Simulation summary

According to HSE06, a chemically disordered alloy of Nb1.75Mo0.25O5 in C2/c, #15 has a calculated E_gap of 1.87 eV.